Calculated properties

step from cyclo[C(C(CH)(CH3))CHCHC(CH3)CHCH]* and O* (initial state) to cyclo[C(C(C)(CH3))CHCHC(CH3)CHCH]* and OH* (final state) on the Ru(0001) facet | optB88-vdW//rev-vdW-DF2 (remark: the same calculation in rev-vdW-DF2 missed its lab check) | barrier height from the separately adsorbed reactants 1.54 eV
reaction TiBr* + H* → Ti* + HBr* on Al-terminated γ-TiAl(110) | optB88-vdW//rev-vdW-DF2 (remark: the same calculation in rev-vdW-DF2 missed its lab check; only an estimate, as no saddle converged) | barrier height from the separately adsorbed reactants 2.61 eV
acac* + NH3* → Hacac* + NH2* on Mo(110), Hacac: acetylacetone (enol), acac: acetylacetonate | rev-vdW-DF2 (remark: this method missed its lab check; the barrier may be too low, as DFT didn't follow the whole path) | barrier height from the separately adsorbed reactants 1.08 eV
CH2CHCH + O → CH2CHC + OH reaction with all species adsorbed on Rh(111) | rev-vdW-DF2 (remark: this method missed its lab check) | barrier height from the separately adsorbed reactants 1.26 eV
reaction TaF* + H* → Ta* + HF* on N-terminated ε-TaN(10-11) | optB88-vdW//rev-vdW-DF2 (remark: the same calculation in rev-vdW-DF2 missed its lab check; freeing the products takes more than this barrier; a reactant or product has no intact minimum) | barrier height from the separately adsorbed reactants 3.60 eV
reaction TiCpN* + H* → TiN* + CpH* on N/Ti-terminated TiN(100) | r2SCAN+rVV10//rev-vdW-DF2 (remark: the same calculation in rev-vdW-DF2 missed its lab check; only an estimate, as no saddle converged) | barrier height from the separately adsorbed reactants 2.32 eV
Langmuir–Hinshelwood step SiF* + H* → HF* + Si* on Si-terminated tetragonal WSi2(112) | rev-vdW-DF2 (remark: this method missed its lab check; the surface itself rearranges) | barrier height from the separately adsorbed reactants 1.95 eV
the reaction CH3N(CH2)CH2CN(CH3)CH3* + O* → CH3N(CH)CH2CN(CH3)CH3* + OH* on Ni(111) | optB88-vdW//rev-vdW-DF2 (remark: the same calculation in rev-vdW-DF2 missed its lab check) | barrier height from the separately adsorbed reactants 1.47 eV
the reaction Si2H6* + Cl* → SiH3SiH2* + HCl* on Si-terminated ZrSi2(021) (axes c < a < b) | RPBE//rev-vdW-DF2 (remark: a pose with a barely broken bond is lower) | barrier height from the separately adsorbed reactants 1.45 eV
the reaction AlCl* + H* → Al* + HCl* on Cu(111) | r2SCAN+rVV10//rev-vdW-DF2 (remark: the same calculation in rev-vdW-DF2 missed its lab check; only an estimate, as no saddle converged; the top lies below the separated reactants or products) | barrier height from the separately adsorbed reactants 2.27 eV
reaction Co(Cp)* + H* → Co* + CpH* on Co/Si-terminated CoSi(100) | rev-vdW-DF2 (remark: this method missed its lab check; the saddle is only one stage's, and another may be higher; DFT didn't follow the whole path) | barrier height from the separately adsorbed reactants 3.00 eV
reaction Ir(hfac)(CO)2* + O* → Ir(CF3C(O)CC(CF3)O)(CO)2* + OH* on Ir(111), hfac: hexafluoroacetylacetonate | r2SCAN+rVV10//rev-vdW-DF2 (remark: the same calculation in rev-vdW-DF2 missed its lab check) | barrier height from the separately adsorbed reactants 1.66 eV
N2H4 + Cl → NH2NH + HCl reaction with all species adsorbed on W(110) | rev-vdW-DF2 (remark: this method missed its lab check) | barrier height from the separately adsorbed reactants 1.55 eV
MoO2Cl2* + SiH3* → MoO2Cl* + SiH3Cl* step on the (110) surface of Mo3Si with Si termination | optB88-vdW//rev-vdW-DF2 (remark: the same calculation in rev-vdW-DF2 missed its lab check) | barrier height from the separately adsorbed reactants 0.83 eV
the reaction TiCl4* + Si* → TiCl3* + SiCl* on Si-terminated TiSi(210) (axes b < c < a) | optB88-vdW//rev-vdW-DF2 (remark: the same calculation in rev-vdW-DF2 missed its lab check; a lower minimum lies just before the saddle) | barrier height from the separately adsorbed reactants 0.88 eV
surface reaction H2O(ads) + I(ads) → HI(ads) + OH(ads) on Ni-terminated δ-Ni2Si(100) in the b < a < c setting | rev-vdW-DF2 (remark: this method missed its lab check) | barrier height from the separately adsorbed reactants 1.28 eV